CaZnAs (C2/m) by SevenNet-l3i5+D3(BJ) (machine-learned potential) -> lowest optical phonon frequency at Γ (imaginary shown as negative) 93.45 cm^-1
Co5AlCu (I4mm), -0.8% biaxial strain in the (001) plane by GGA-PBEsol -> mean density of states in a window of roughly ±0.2 eV centred on EF 1.090 states/eV per atom, near-EF spin polarization -61.00 %, largest local spin magnetic moment μ_spin 1.662 Bohr magnetons, strain energy Es 0.616 meV/atom, mean in-plane stress (negative in compression) -1.078 GPa
Ag6 As1 Bi1 O8 (#146) by GGA-PBEsol (remark: doubtful: it relaxed to a cell whose proportions differ from the given one's by over 8%) -> mean density of states in a window of roughly ±0.4 eV centred on EF 0.509 states/eV per atom
Mn₆O (manganese oxide) (#162), uniaxial strain ε = -2.25% along [112̄0] by GGA-PBEsol -> atomic volume 9.7 Å3/atom
intermetallic Rh₂Pt₂Cu₃ (#12) by HSE -> calculated Eg 0.00 eV
intermetallic Co₃Ni (#187), +1% biaxial strain parallel to (0001), zero out-of-plane strain by rSCAN -> mean density of states in a window of roughly ±0.2 eV centred on EF 0.782 states/eV per atom, Fermi-surface average of vF 3.640 10⁵ m/s, near-EF spin polarization -67.29 %, largest local spin magnetic moment μ_spin 1.826 Bohr magnetons, strain energy Es 3.522 meV/atom, mean in-plane stress (negative in compression) 5.194 GPa
ScCu₄As₂ (scandium copper arsenide) (#136) by LAK -> calculated Eg 0.00 eV
ZrNAt (Pmmn) by rev-vdW-DF2 (remark: without LO-TO splitting) -> highest Γ-point phonon frequency 611 cm^-1
SnHfMoS6 (P3m1) by r²SCAN+rVV10 -> atomic volume 21.0 Å3/atom
K₃RbHgP₂ (potassium rubidium mercury phosphide) (#160) by r²SCAN -> atomic volume 37.0 Å3/atom
La₃Ni₂C₆ (lanthanum nickel carbide) (#139) by r²SCAN -> ρ 6.085 g/cm3, average nearest-neighbor distance 2.199 Å, cell parameter a 3.736 Å, lattice constant c 23.70 Å, C-site bond distance averaged over the first neighbor shell 2.213 Å
intermetallic Ag₁₂CuAu (#65), uniaxial strain ε = -0.5% along [100] by r²SCAN -> cell parameter a 4.050 Å, cell length b 28.63 Å, lattice constant c 4.084 Å, ρ 10.90 g/cm3, average nearest-neighbor distance 2.852 Å, smallest first-neighbour distance of gold 2.822 Å
As2 N1 Ni2 Sr2 (#12), uniaxial strain ε = +1% along [001] by r²SCAN -> longest center-to-vertex distance in the As coordination polyhedron 2.392 Å, average lateral strain -0.213 %
LuPd₃B (lutetium palladium boride) (#221) by GGA-PBEsol (remark: doubtful) -> mean density of states in a window of roughly ±0.2 eV centred on EF 0.572 states/eV per atom
As2 Ga3 Li1 Se2 (#115) by MACE-MPA-0 (machine-learned potential) (remark: without LO-TO splitting) -> highest Γ-point phonon frequency 350 cm^-1
TaCuSi (tantalum copper silicide) (#194) by HSE12s -> c33 255.4 GPa, c44 135.4 GPa, Poisson's ratio νH in the Hill approximation 0.281, longitudinal acoustic velocity (polycrystalline average) 5.630 km/s, isotropic aggregate VS 3.105 km/s, Debye temperature derived from elastic moduli 426.6 K